DFT results

PdCo3GeSi3 (R3)
functional: r2SCAN+rVV10
calculated band gap: 0.00 eV

GaK2Li3O4 (P21/c)
functional: DFT-PBE
average volume per atom: 12.8 Å³ per atom

MgSc4Se8Zn (F-43m), -3% biaxial strain in (001), no Poisson relaxation
functional: DFT-PBEsol
strain-induced change in total energy: 20.26 meV atom⁻¹
mean in-plane stress σ∥ (positive = tensile): -4.700 GPa

ZrAl3-type MnPd3
functional: LAK
calculated band gap: 0.00 eV

Al3La2LuO9 (Cmmm), under 5 GPa
functional: PET-MAD-S 1.6 (machine-learned potential)
average volume per atom: 10.2 Å³ per atom

Mo2Si6W (C222), under uniaxial strain of -4.5% in the [010] direction
functional: DFT-PBE
calculated band gap: 0.00 eV

HfMnP (Pnma)
functional: DFT-PBE
average volume per atom: 14.2 Å³ per atom

Mn2STe (P-6m2)
functional: r2SCAN+rVV10
largest single-site spin moment (m_max): 4.205 Bohr magnetons